Compound & Space group & System & Method & Remark & Surface energy σ [J m⁻²] \\
\hline
ZnCoZr(10$\bar{1}$0) surface & P$\bar{6}$2m & 17.6 Å thick film & hybrid DFT (HSE06) & doubtful: it includes the strain energy of another functional's geometry & 1.85 \\
Cu$_{5}$Pd$_{4}$(110) surface & I4/mmm & 22.6 Å thick film & r2SCAN+rVV10 & - & 2.02 \\
IrPTe(001) surface & P2$_{1}$3 & 6.0 Å thick film & PET-OMAD-S (machine-learned potential) & - & 1.15 \\
Pb4SnSe4Te & Cm & (010) surface, 4.3 Å film & hybrid DFT (HSE06) & - & 0.16 \\
Ag$_{4}$AuPd(010) surface & C2/m & 6.1 Å thick film & hybrid DFT (HSE06) & doubtful: it includes the strain energy of another functional's geometry & 0.99 \\
Sc3Sb2S & P-3m1 & (11-20) surface, 5.9 Å film & DFT (r2SCAN) & - & 1.05 \\
Zr$_{3}$Sc$_{2}$C$_{4}$(001) surface & C2/m & 14.1 Å thick film & DFT (PBEsol) & - & 1.50 \\
TiCoSi & P21/m & (010) surface, 7.3 Å film & vdW-DF2 & doubtful: it includes the strain energy of another functional's geometry & 2.12 \\
Ti3Mo2Pt & Cmmm & (010) surface, 6.6 Å film & EAM (force field) & - & 1.74 \\
BaYPt2 & P4/mmm & (110) surface, 10.1 Å film & DFT (LDA) & doubtful: it includes the strain energy of another functional's geometry & 0.95 \\
CuNi$_{2}$(010) surface & C2/c & 8.6 Å thick film & PET-OMat-S (machine-learned potential) & - & 1.89 \\
L12 Sn$_{3}$U(111) surface & - & 7.9 Å thick film & DFT (r2SCAN) & not the ground state; doubtful: it includes the strain energy of another functional's geometry & 0.42 \\
MgCaF$_{4}$(110) surface & C2/c & 9.6 Å thick film & GAM & doubtful: it includes the strain energy of another functional's geometry & 0.63 \\
CuGe3As4 & Pmn21 & (110) surface, 10.4 Å film & DFT (r2SCAN) & - & 0.45 \\
Pt$_{2}$SrGe(10$\bar{1}$0) surface & P6$_{3}$/mmc & 3.8 Å thick film & hybrid DFT (HSE06) & doubtful: it includes the strain energy of another functional's geometry & 1.44 \\
Ga$_{2}$InPtLa(100) surface & P4/nmm & 4.4 Å thick film & r2SCAN+D3(BJ) & - & 1.27 \\